{"compound": "Sr2Ca2IrO6", "space_group": "C2", "method": "r²SCAN", "formation energy [eV atom⁻¹]": -2.57}
{"compound": "Fe2Ni5Ga", "space_group": "Fmmm", "method": "r²SCAN", "formation energy [eV atom⁻¹]": -0.17}